DFT results

We ran r2SCAN+rVV10 on K2 Mg1 Np1 Se4 in P2/m and found that its calculated min. direct gap is 1.35 eV and its calculated band gap in the presence of spin-orbit coupling is 1.06 eV.
We ran r²SCAN on NH4LaCl4 in I41/a and found that its calculated min. direct gap is 4.12 eV.
When CsBaPSe4 in P21/m is calculated with HSE, the calculated min. direct gap is 2.33 eV and the calculated band gap in the presence of spin-orbit coupling is 2.33 eV.
When cubic CdO2 in Pa-3 is calculated with HSE, the calculated min. direct gap is 3.19 eV and the calculated band gap in the presence of spin-orbit coupling is 3.15 eV.
When Co1 Np1 O6 Sr2 in P2<sub>1</sub>/c is calculated with HSE, the calculated min. direct gap is 3.36 eV.
We ran HSE on CuAl(SO4)2Cl·14H2O in P-1 and found that its calculated min. direct gap is 4.93 eV.
When F4 O2 Rh1 in P-1 is calculated with HSE, the calculated min. direct gap is 0.75 eV.
When (HCl)2(SeCl4) in C2/c is calculated with HSE, the calculated min. direct gap is 3.85 eV and the calculated band gap in the presence of spin-orbit coupling is 3.73 eV.
When Cr1 Na1 O4 Rb2 in P2<sub>1</sub> is calculated with HSE, the calculated min. direct gap is 2.54 eV.
When C₁₃H₁₃AgN₂O₂S in P1̄, #2 is calculated with HSE, the calculated min. direct gap is 3.93 eV and the calculated band gap in the presence of spin-orbit coupling is 3.60 eV.
We ran HSE on Br6 K4 Sr1 in R-3c and found that its calculated min. direct gap is 5.51 eV, its calculated band gap in the presence of spin-orbit coupling is 5.36 eV and its calculated direct gap E<sub>g</sub>,dir with spin-orbit coupling included is 5.36 eV.
We ran HSE on K3 S8 Sc3 Ti1 in R-3m and found that its calculated min. direct gap is 2.00 eV and its calculated band gap in the presence of spin-orbit coupling is 1.96 eV.